orthorhombic Hf0.5Zr0.5O2(100) on amorphous SiO2, Hf atom (bonded to 6 O at 2.02 to 2.34 Å; 2.1 Å from the defect's centre; 6.3 Å into the orthorhombic Hf0.5Zr0.5O2 from the interface) at an O vacancy (charge -2; 5.9 Å into the orthorhombic Hf0.5Zr0.5O2 from the interface) in a stack | r2SCAN ΔSCF on HSE06 geometries (remark: atoms' shifts narrowly missed their lab check; one small model of the interface; the alloy is an ordered stand-in; the frozen core made Hf's shifts 21% too large in test molecules) | Hf 4f core-level binding energy shift, referenced to the mean line inside orthorhombic Hf$_{0.5}$Zr$_{0.5}$O$_2$ without the defect -1.09 eV
amorphous HfO$_2$/amorphous SiO$_2$ heterostructure, Hf atom (bonded to 2 H at 1.88 to 1.92 Å and 5 O at 2.01 to 2.33 Å; bonded to the added H; 1.4 Å into the amorphous HfO2 from the interface) at an O vacancy with added 2 H (charge -2; 1.1 Å into the amorphous HfO2 from the interface) in a stack | r2SCAN ΔSCF on HSE06 geometries (remark: atoms' shifts narrowly missed their lab check; one small model of the interface; the frozen core made Hf's shifts 21% too large in test molecules) | core-level shift (CLS) of Hf 4f from its mean binding energy inside the pristine (defect-free) amorphous HfO$_2$ -1.66 eV